{"formula": "α-cristobalite SiO2(101) with 4.9 single silanols per nm², in which 4.9 OH per nm² have been replaced by Cl", "case": "1.63 nm² cell", "xc": "r2SCAN+rVV10", "remark": "from a provisional projection", "average ICOHP of the Cl-Si bonds for added Cl coordinated to 1 Si [eV]": -8.34, "mean ICOBI per Cl–Si bond, added Cl with 1 Si neighbours": 0.92}